Compound, Symmetry, System, Method, Result
NbW, Pmm2, -, r2SCAN, theoretical density 13.38 g/cm³; average nearest-neighbor distance 2.629 Å; unit-cell parameter a 5.140 Å; unit-cell edge length b 5.187 Å; c-axis lattice parameter 5.152 Å; average first-shell bond length around the Nb site 2.976 Å
ordered GaP₀.₈Sb₀.₂, I4̄m2, -, r2SCAN, theoretical density 4.527 g/cm³; average nearest-neighbor distance 2.401 Å; unit-cell parameter a 3.950 Å; c-axis lattice parameter 27.94 Å; average distance from the Ga site to its 4 nearest neighbors 2.421 Å
Ba₂AlBiO₆, Fm3̄m, -, HSE06, theoretical density 7.594 g/cm³; average nearest-neighbor distance 2.151 Å; unit-cell parameter a 8.096 Å; average distance from the Ba site to its 8 nearest neighbors 2.863 Å
Ga3Al3N5As, P3m1, -, r2SCAN, theoretical density 4.824 g/cm³; average nearest-neighbor distance 1.954 Å; unit-cell parameter a 3.258 Å; c-axis lattice parameter 16.29 Å; average distance from the N site to its 4 nearest neighbors 1.958 Å
ZrNbCO, P4/mmm, -, PBEsol, theoretical density 7.710 g/cm³; average nearest-neighbor distance 2.236 Å; unit-cell parameter a 3.163 Å; c-axis lattice parameter 4.568 Å; average distance from the O site to its 6 nearest neighbors 2.252 Å
BaSrCa₂Ni₄Si₄, I4mm, -, r2SCAN, theoretical density 4.024 g/cm³; average nearest-neighbor distance 2.573 Å; unit-cell parameter a 5.665 Å; c-axis lattice parameter 16.77 Å; mean bond length at the Ba site for 8-fold coordination 3.407 Å; mean bond length at the Sr site for 8-fold coordination 3.244 Å
MgHfO₃, R3c, -, HSE06, theoretical density 7.325 g/cm³; average nearest-neighbor distance 2.036 Å; unit-cell parameter a 5.265 Å; c-axis lattice parameter 14.21 Å; mean bond length at the Hf site for 3-fold coordination 2.033 Å
NiCu₂Zn₃, P4/mmm, -, r2SCAN, theoretical density 8.689 g/cm³; average nearest-neighbor distance 2.525 Å; unit-cell parameter a 2.686 Å; c-axis lattice parameter 10.12 Å; average distance from the Cu site to its 13 nearest neighbors 2.663 Å
InSeH, P1, -, rVV10, theoretical density 4.307 g/cm³; average nearest-neighbor distance 2.048 Å; unit-cell parameter a 4.095 Å; unit-cell edge length b 4.099 Å; c-axis lattice parameter 10.32 Å; average distance from the In site to its 4 nearest neighbors 2.731 Å
L21 NbRu₂Al, -, +0.8% uniaxial strain along [001], r2SCAN, theoretical density 9.141 g/cm³; average nearest-neighbor distance 2.668 Å; smallest first-neighbour distance of ruthenium 2.668 Å; maximum distance from Ru to its first-shell neighbors 2.668 Å; average lateral strain -0.203 %
YLuPBiO₈, I4̄m2, -, r2SCAN, theoretical density 6.426 g/cm³; average nearest-neighbor distance 1.842 Å; unit-cell parameter a 7.102 Å; c-axis lattice parameter 6.473 Å; average distance from the Bi site to its 4 nearest neighbors 1.970 Å
Al₇P₄SbAs₂, P1, -, r2SCAN, theoretical density 3.109 g/cm³; average nearest-neighbor distance 2.404 Å; unit-cell parameter a 6.892 Å; unit-cell edge length b 6.893 Å; c-axis lattice parameter 6.896 Å; mean bond length at the Sb site for 4-fold coordination 2.616 Å